Compound	Space group	System	Theory	Remark	Substitution energy [eV]
monoclinic ordered Sn0.5Ge0.5S0.375Se0.625	Pm, No. 6	P-for-S substitution (site 2 of 3), 1/6 substitution	r²SCAN	doubtful: it includes the strain energy of another functional's geometry	1.52
SrRh6GeAs3	P-6m2	Sn substituting for As, 1 in 9	PET-MAD-S 1.6 (machine-learned potential)	-	0.57
SrPt3Si2	P6/mmm	In substituting for Si, 1 in 12	SOGGA	doubtful: it includes the strain energy of another functional's geometry	0.76
hexagonal Al1 Cu11	P-62m, No. 189	Au-for-Cu substitution (site 4 of 4), 1/33 substitution	HSE06	-	-0.18
orthorhombic Ga1 In2 P3	Pmm2, No. 25	Ge-for-P substitution (site 4 of 4), 1/12 substitution	HSE06	doubtful: it includes the strain energy of another functional's geometry	1.93
orthorhombic Ag1 Co1 Nb1 Ru1	Pmmm, No. 47	Au-for-Co substitution, 1/8 substitution	PBEsol	-	-0.22
Hf6RhSn2	P-62m	Nb substituting for Hf (13-fold site), 1 in 18	HSE06	-	0.42
rhombohedral Cr3 N1 Pd1	R-3m, No. 166	Sn-for-Pd substitution, 1/7 substitution	r²SCAN	not the ground state; doubtful: it includes the strain energy of another functional's geometry	-0.23
monoclinic Ge2 N2 O1	Cm, No. 8	Zn-for-Ge substitution, 1/12 substitution	LDA	doubtful: it includes the strain energy of another functional's geometry	4.70
Al4As3Sb	Cm	S substituting for As (site 3 of 4), 1 in 12	MACE-MPA-0 (machine-learned potential)	-	-0.36
RuN2	Pnnm	W substituting for Ru, 1 in 8	r²SCAN+rVV10	-	-0.46
orthorhombic Ca2 O4 Sn1	Pbam, No. 55	Re-for-Sn substitution, 1/4 substitution	HSE06	doubtful: it includes the strain energy of another functional's geometry	1.08
Nb4AsP3	Pmm2	Ti substituting for Nb (site 1 of 6), 1 in 16	HSE06	doubtful: it includes the strain energy of another functional's geometry	-0.02
TiSn3S6Te2	P3m1	P substituting for S (site 3 of 6), 1 in 24	rVV10	-	1.49
ScPtIn2	Cmcm	Ga substituting for In, 1 in 16	PBEsol	-	-0.31
TiCoGe	Pnma	Si substituting for Ge, 1 in 8	LDA	doubtful: it includes the strain energy of another functional's geometry	-0.68
trigonal Pt3 Te8 V1	P-3m1, No. 164	Hf-for-Pt substitution (site 2 of 2), 1/9 substitution	r²SCAN+D3(BJ)	-	-0.35
monoclinic Ge1 S4 Sr2	P21/m, No. 11	Pb-for-Sr substitution (site 2 of 2), 1/8 substitution	HSE06	doubtful: it includes the strain energy of another functional's geometry	3.70
GeSi2C2Sn	Pmm2	B substituting for C (next to 4 Si), 1 in 8	PBEsol	-	0.36
TiTaCo3Cu	R3m	Hf substituting for Ti, 1 in 4	PET-OMAD-S (machine-learned potential)	-	-0.11
monoclinic Co1 O4 V1	C2/m, No. 12	Ti-for-vanadium substitution, 1/6 substitution	r²SCAN+rVV10	doubtful: it includes the strain energy of another functional's geometry	-0.48
trigonal Al2 Cu1 Ni3 Ti2	P3m1, No. 156	Pd-for-Ni substitution (next to 3 Al, 1 Cu, 3 Ni and 4 Ti), 1/12 substitution	HSE06	-	-0.27
Au4In3Sb	I4/mmm	Al substituting for In (site 1 of 2), 1 in 12	TM	doubtful: it includes the strain energy of another functional's geometry	0.02
Y4Sb3	I-43d	Si substituting for Sb, 1 in 12	PET-OMAD-S (machine-learned potential)	-	0.71
Hf4InSn	P4/mcc	Ta substituting for Hf, 1 in 16	optB88-vdW	doubtful: it includes the strain energy of another functional's geometry	0.69
BaPtP2	P2/m	Pd substituting for Pt, 1 in 8	HSE06	-	0.49
trigonal Ir2 P2 Sr1	P32, No. 145	Ni-for-Ir substitution (site 2 of 2), 1/18 substitution	HSE06	-	1.07
tetragonal Ag2 Bi2 O2 S1 Se1	P4mm, No. 99	P-for-Se substitution, 1/4 substitution	rVV10	doubtful	1.58
m-LaNbO4	-	In-for-Nb substitution, 1/4 substitution	PBEsol	-	8.83
tetragonal ordered In0.75Ga0.25P	P-4m2, No. 115	Pb-for-Ga substitution, 1/4 substitution	PBEsol	-	1.60
tetragonal Al4 Au1 Pt3 Y2	P-4m2, No. 115	Pd-for-Pt substitution (4-fold site), 1/12 substitution	PET-OMat-S (machine-learned potential)	-	0.33
Ti3AuH3	Pm-3n	W substituting for Ti, 1 in 12	PBEsol	-	1.62